First-principles data

crystal & symmetry & theory & result \\
\hline
Li2CeAs2 & P-3m1 & HSE06 & calculated energy gap 1.19 eV \\
Pd$_2$AgBi & Fm-3m & r²SCAN+rVV10 & calculated energy gap 0.00 eV \\
Fe$_5$Ge$_2$ & C2/m & r²SCAN+rVV10 & G 58 GPa; elastic modulus 154 GPa \\
Hf$_2$Ta$_2$C$_3$ & C2/m & r2SCAN & atomic volume 13.3 Å³/atom \\